DFT results

B2 rubidium fluoride by DFT (r2SCAN) => shortest Rb–F bond length 2.92 Å
Ag$_3$MgBa$_2$Sb$_4$ (space group No. 115) by r2SCAN+rVV10 => shortest Ag–Sb bond length 2.74 Å, shortest Mg–Sb bond length 2.90 Å, shortest Ba–Ag bond length 3.66 Å
Tl2PbCeSe4 (space group P2/m) by r2SCAN+rVV10 => shortest Ce–Se bond length 2.83 Å, shortest Pb–Se bond length 3.04 Å, shortest Tl–Se bond length 3.20 Å
FeYKCl$_6$ (space group No. 5) by r2SCAN+U+rVV10 => shortest Fe–Cl bond length 2.48 Å, shortest Y–Cl bond length 2.63 Å, shortest K–Cl bond length 3.08 Å
CaNa$_4$Si$_2$Te$_6$ (space group No. 5) by r2SCAN+rVV10 => distance between nearest silicon atoms 2.34 Å, shortest Si–Te bond length 2.51 Å, shortest Na–Te bond length 3.17 Å, shortest Ca–Te bond length 3.18 Å
AlIn$_2$Pd$_8$ (space group No. 71) by DFT (r2SCAN) => shortest Pd–Al bond length 2.43 Å, shortest Pd–In bond length 2.72 Å, distance between nearest palladium atoms 2.76 Å
CoFe$_2$Si (space group No. 71) by DFT (r2SCAN) => shortest Co–Si bond length 2.42 Å, distance between nearest iron atoms 2.42 Å
CrBiGeO$_6$ (space group No. 102) by r2SCAN+U => shortest Ge–O bond length 1.89 Å, shortest Cr–O bond length 1.98 Å, shortest Bi–O bond length 2.09 Å
In$_4$Pd$_{15}$Zr (space group No. 123) by DFT (r2SCAN) => shortest Pd–In bond length 2.81 Å, distance between nearest palladium atoms 2.81 Å, shortest Zr–Pd bond length 2.81 Å
DyLiO$_2$ (space group No. 14) by DFT (r2SCAN) => shortest Li–O bond length 1.88 Å, shortest Dy–O bond length 2.20 Å
ZnCuIrMg$_3$Y$_3$ (space group No. 174) by DFT (r2SCAN) => shortest Mg–Cu bond length 2.69 Å, shortest Mg–Zn bond length 2.90 Å, shortest Y–Ir bond length 2.90 Å
MgHf2C (space group P63/mmc) by DFT (r2SCAN) => shortest Hf–C bond length 2.26 Å, distance between nearest magnesium atoms 3.28 Å
Ca2RhHfO6 (space group P21/c) by DFT (r2SCAN) => shortest Rh–O bond length 1.98 Å, shortest Hf–O bond length 2.05 Å, shortest Ca–O bond length 2.35 Å
Ti3FeRh2Al3 (space group P-62m) by DFT (r2SCAN) => shortest Ti–Fe bond length 2.41 Å, shortest Ti–Rh bond length 2.66 Å, shortest Rh–Al bond length 2.67 Å
AgSrBa (space group No. 61) by DFT (r2SCAN) => shortest Sr–Ag bond length 3.29 Å, shortest Ba–Ag bond length 3.46 Å
W$_2$P$_3$ (space group No. 12) by DFT (r2SCAN) => distance between nearest phosphorus atoms 2.23 Å, shortest W–P bond length 2.42 Å